First-principles data

Ni5V in C2/m | GGA-PBEsol (remark: without LO-TO splitting) | maximum zone-center phonon frequency (no LO-TO splitting): 285 cm⁻¹